DFT results

LaZnB5O10 (P21/c) | r²SCAN | magnetization M 0.00 μB per atom
BiLa2Te (#166) | r2SCAN+rVV10 | formation energy per atom -1.59 eV atom⁻¹
Co2GaHf2 (#71) | r²SCAN | modulus of rigidity (G) 62 GPa | Young modulus 165 GPa
HfW15B16 (C2) | r²SCAN | bulk modulus K 348 GPa
NbCo2B4 (Immm), (112) surface | r²SCAN | adsorption energy E_ads of F at the r2SCAN level -0.975 eV
BeCu2GeTe4 (#121) | HSE06+D3 | magnetization M 0.00 μB per atom
Al2O2Y5 (#74) | r²SCAN | calculated bandgap 0.00 eV
pyrochlore-type scandium pyrosilicate | r²SCAN | mass per unit volume 4.28 g/cm3 | decomposition energy ΔEd (compound minus competing phases) 71 meV/atom | E_coh per atom 6.74 eV atom⁻¹; vs observed: density 4.28 g/cm³ (pyrochlore)
Ba5Co4MnO14 (#4), S interstitial (S_i) | r2SCAN+U (remark: with a doubt in its output) | interstitial sulfur binding energy 0.93 eV
lithium silicofluoride (#150) | r2SCAN+rVV10 | modulus of rigidity (G) 34 GPa | Young modulus 85 GPa
GeNiSc2 (#11), (100) surface plane, ISPIN = 1 | r²SCAN | surface energy per unit area 1.12 J m-2
lanthanum(III) phosphate (#180) | r2SCAN+rVV10 | calculated bandgap 5.65 eV; vs observed: LaPO4 (P21/c): band gap 8.7 eV